{"compound": "zinc-blende ZnS", "space_group": "F-43m", "system": "P on S's site, charge +3, atom: Zn with 3 S at 2.20 to 2.61 Å and 1 P at 2.35 Å, 2.4 Å from the defect", "method": "HSE06 ΔSCF on r²SCAN geometries", "remark": "such values missed their lab check, which had only other elements", "ΔBE(Zn 2p) vs. defect-free bulk [eV]": 1.56}
{"compound": "cubic Y2O3", "space_group": "Ia-3", "system": "Co on Y's site, charge +2, spin 3, on the Y site with 6 O at a mean 2.28 Å, about C1 symmetry, nucleus: O with 1 Co at 1.84 Å and 3 Y at 2.45 to 2.64 Å, 1.84 Å from the atom with the most spin", "method": "HSE06 hybrid DFT", "remark": "a lower, rearranged state exists", "PAW-sphere p spin population of the atom [electrons]": 0.414}
{"compound": "the reaction Rh(EtCp)(chd)* → Rh(cyclo[C(CHCH3)CHCHCHCH])(chd)* + H* on Rh(211) precovered with 1.1 (EtCp) per nm²", "system": "1.78 nm² cell, chd: 1,3-cyclohexadiene", "method": "r²SCAN+rVV10//rev-vdW-DF2", "remark": "the same calculation in rev-vdW-DF2 missed its lab check on clean surfaces' barriers; DFT didn't follow the whole path; the slab's lower magnetic state isn't used; it binds differently on the clean surface", "ETS(covered) − ETS(clean), both relative to the gas phase [eV]": 0.35}
{"compound": "decomposition of *IrH(PF3)4 to *IrH(PF3)3 and *PF3 on CO-modified Ir(111) (CO coverage 5.6 nm⁻²)", "system": "A = 1.61 nm²", "method": "optB88-vdW//rev-vdW-DF2", "remark": "the same calculation in rev-vdW-DF2 missed its lab check on clean surfaces' barriers; no saddle was found on the path", "maximum energy along the proposed path relative to the separately adsorbed products [eV]": 3.50, "energy of the highest point on the proposed path relative to the gas-phase reactant [eV]": 0.06}
{"compound": "TaSi2 (tantalum disilicide)", "space_group": "No. 180", "system": "V_Si–O complex, O coordinated by 1 Si, vacancy formation energy included, O referenced to gas-phase O2 and removed Si to elemental Si", "method": "r²SCAN+rVV10 on rescaled r²SCAN geometries", "remark": "not checked against measurements", "solution energy E_sol excluding zero-point energy [eV]": 0.18, "ΔE_sol (with r2SCAN ZPE correction) [eV]": 0.21}
{"compound": "4H-SiC", "space_group": "P63mc", "system": "F on C's site next to vanadium (V, which isn't a vacancy) on Si's site, 4H polytype, charge 0, spin 1, on the hexagonal site of Si and the quasi-cubic site of C, about Cs symmetry, nucleus: F with 1 Si at 1.65 Å and 1 V at 1.95 Å, part of the defect, 1.95 Å from the atom with the most spin", "method": "PBEsol on HSE06 geometries", "remark": "rough, as it's sensitive to the k-mesh; in a test radical the isotropic part was over 25% off the all-electron value", "a_iso(¹⁹F) [MHz]": -20.5, "axial component b of the fluorine-19 hyperfine interaction (A∥ = a_iso + 2b) [MHz]": 17.8}
{"compound": "acetic acid adsorbed on bare amorphous Al2O3", "system": "coverage 0.90 per nm², reacted: split into C2H3O2 (on Al) and H (on O), 1 O-H bond opened", "method": "HSE06-D3//r²SCAN+rVV10", "remark": "not checked against measurements; one small patch, and a learned potential made the glass; other products may be lower", "reactive chemisorption energy, gas-phase reference (negative = exothermic) [eV]": -2.44}
{"compound": "the transition state for diffusion of P into the Si-terminated C49-TiSi2(021) surface", "system": "axes a < c < b, 1.2 P atoms/nm², between its most stable site on the surface and that up to 2.37 Å deep", "method": "rev-vdW-DF2", "remark": "the real surface would probably be partly covered by its own adatoms; the saddle leads to a state with a displaced host atom", "vertical offset of P above the highest atoms of the clean substrate [Å]": -2.31, "P–Si nearest-neighbour distance [Å]": 2.21, "P–Ti nearest-neighbour distance [Å]": 2.36, "Bader charge on P [e]": -1.50}
{"compound": "IrSi", "space_group": "Pnma", "system": "Ca on Si's site", "method": "PBEsol on r²SCAN geometries", "remark": "not checked against measurements; may not be converged with the cell's size", "Ca impurity formation energy, referenced to bulk Ca and bulk Si [eV]": 2.85}
{"compound": "gaseous Ni(allyl)", "system": "name: (allyl)nickel", "method": "binary-encounter-Bethe (BEB) theory on Hartree-Fock orbitals with an ωB97M-V threshold", "remark": "not checked against measurements; its ionization threshold is unsure", "electron energy E_max at peak ionization cross section [eV]": 82}
{"compound": "BeO (beryllium oxide)", "space_group": "No. 186", "system": "wurtzite, uniaxial tension along [2-1-10], all other stress components relaxed", "method": "r2SCAN meta-GGA", "transverse strain ε⊥ orthogonal to [0001] and the load under an applied tensile strain of 15% [%]": -4.0, "transverse strain ε⊥ orthogonal to [0001] and the load under an applied tensile strain of 17.5% [%]": -4.7, "transverse strain ε⊥ orthogonal to [0001] and the load under an applied tensile strain of 20% [%]": -5.5}
{"compound": "gaseous GeI3", "system": "name: triiodogermyl radical", "method": "binary-encounter-Bethe (BEB) theory on G0W0 levels//ωB97X-D3(BJ)", "remark": "not checked against measurements", "electron energy E_max at peak ionization cross section [eV]": 52}